[N12-SX] Bi2S2Se [No. 166], two-dimensional structure, 2-layer slab: IP = 6.69 eV
[HSE06] Sc3Pd2Zn7 [C2/m], Ni substituting for Pd, 1 in 6: energy of substitution = 1.09 eV
[HSE06] Cd2OSe [No. 122]: formation energy = -0.84 eV/atom
[r²SCAN] La4InGa3O12 [No. 2]: formation energy = -2.96 eV/atom